Task: estimate the DFT (PBEsol) result for mercury replacing indium (site 2 of 2) in Br3InTl (R3) (1 in 6) (remark: doubtful: the moment doesn't fit the electron count, so bands are partly filled on this k-mesh).
Answer: net spin magnetisation per cell 0.555 μ_B and maximum site-projected spin moment 0.092 μ_B